Simulation summary

Within r²SCAN-L, a W substitutional on Ta in a sheet of PtTa2Se6 (1-in-6 replacement) is found to have an electronic density of states near the Fermi level (within about 0.4 eV) of 0.198 states/eV per atom.
Within optB88-vdW, Hf substituting for Ti (site 1 of 3) in Ti5Pt5Ge2Si3 in Imm2 (10% Hf) is found to have a calculated widest band gap in the vicinity of the Fermi level of 0.949 eV and a calculated E_gap (HOMO-LUMO) of 0.949 eV.
Co3GaAlIn2 in C2/m was studied in r2SCAN, where its V/N equals 14.9 A^3/atom.
Within HISS, the (10-11) La4ZnAl2 surface in R-3m (4.5 Å thin film) is found to have an electronic density of states near the Fermi level (within about 0.2 eV) of 1.077 states/eV per atom.
A neutral Co-on-Ru antisite (site 3 of 4) in Ru6CoCuAl8 in P4/mmm (32-atom cell) was studied in PBEsol, where its electronic density of states near the Fermi level (within about 0.4 eV) equals 0.574 states/eV per atom.
The neutral Y self-interstitial in YScN2 in C2/m (32-atom supercell) was studied in r2SCAN, where its maximum displacement of a host atom from its unrelaxed position equals 0.582 Å.
Within HSE06, Se substituting for As in InAl3AsSb3 in P1 (1 in 4) is found to have a calculated widest band gap in the vicinity of the Fermi level of 0.759 eV and a calculated E_gap (HOMO-LUMO) of 0.000 eV.
A neutral vacant Mn site in WMn2Pt9 in P4/mmm (24-atom supercell) was studied in PBEsol+DMFT, where its largest long-lived d-shell local moment in the paramagnetic state equals 4.185 μ_B and its largest instantaneous d-electron local moment equals 4.264 μ_B.